Computed values

Hg2SiO4 [Fddd] was studied in r2SCAN+rVV10, where its electron effective mass m* equals 0.43 m0.
Within r²SCAN, Ca4PS2Cl [I4/mmm] is found to have an electron effective mass m* of 0.44 m0.
Within r²SCAN, Sr3ZnPtO6 [R-3c] is found to have an electron effective mass m* of 8.30 m0.
Ag2V2O7 [Fdd2] was studied in r²SCAN, where its electron effective mass m* equals 11.00 m0.
Within r2SCAN+rVV10, RbInNpCl6 [P4_2nm] is found to have an electron effective mass m* of 38.00 m0.
TlPbMnCl6 [P1] was studied in r2SCAN+U+rVV10, where its electron effective mass m* equals 3.20 m0.
Within r2SCAN+rVV10, C16H17NO [P2_1] is found to have an electron effective mass m* of 6.20 m0.
Na3Cd2SbS6 [C2/m] was studied in r²SCAN, where its electron effective mass m* equals 0.97 m0.
Within r2SCAN+rVV10, Na3HoCl6 [P2_1/c] is found to have an electron effective mass m* of 6.60 m0.
Within r2SCAN+rVV10, Ba3Sr3As2P4 [P-62m] is found to have an electron effective mass m* of 0.44 m0.
CaMn2O4 [Fddd] was studied in r2SCAN+U, where its electron effective mass m* equals 1.20 m0.
Within r2SCAN+rVV10, C10H22O4 [P21/c] is found to have an electron effective mass m* of 3.50 m0.
As6O13 [P2_1/m] was studied in r²SCAN, where its electron effective mass m* equals 0.39 m0.
NaLaNb4O12 [I4/mmm] was studied in r²SCAN, where its electron effective mass m* equals 0.48 m0.
Within r²SCAN, Ba2CaPuO6 [C2/m] is found to have an electron effective mass m* of 27.00 m0.
Cu2MnPaO6 [P1] was studied in r2SCAN+U, where its electron effective mass m* equals 10.00 m0.
FrRh5S8 [C2/m] was studied in r²SCAN, where its electron effective mass m* equals 1.60 m0.
Rb2GeCl5F [I4mm] was studied in r2SCAN+rVV10, where its electron effective mass m* equals 0.59 m0.
Within r²SCAN, RbMgH3 [R-3m] is found to have an electron effective mass m* of 0.42 m0.
C10H13NO4 [P-1] was studied in r2SCAN+rVV10, where its electron effective mass m* equals 2.10 m0.
Within r²SCAN, K2Zn2Si8O19 [C2] is found to have an electron effective mass m* of 0.55 m0.
Mn2FeTa6O18 [C2/m] was studied in r2SCAN+U, where its electron effective mass m* equals 2.10 m0.
Within r2SCAN+rVV10, Cs3SmP2S8 [P2_1/c] is found to have an electron effective mass m* of 1.10 m0.
C9H16N2O3 [P-1] was studied in r2SCAN+rVV10, where its electron effective mass m* equals 8.90 m0.
Within r²SCAN, Ce2Cu2O2TeSe [P4mm] is found to have an electron effective mass m* of 1.20 m0.
C10H10N2O2 [P2_1/c] was studied in r2SCAN+rVV10, where its electron effective mass m* equals 7.80 m0.
TlPbGaS3 [Cmcm] was studied in r2SCAN+rVV10, where its electron effective mass m* equals 0.41 m0.
CoF2 [Pbcn] was studied in r2SCAN+U, where its electron effective mass m* equals 34.00 m0.
Within r2SCAN+rVV10, Ag3IBr2 [Imm2] is found to have an electron effective mass m* of 0.23 m0.
FeBO3 [P6_3/mmc] was studied in r2SCAN+U, where its electron effective mass m* equals 11.00 m0.
Within r2SCAN+rVV10, FrAu2As [Cmcm] is found to have an electron effective mass m* of 0.23 m0.
Within r²SCAN, Li2MnSiS4 [I-4] is found to have an electron effective mass m* of 4.10 m0.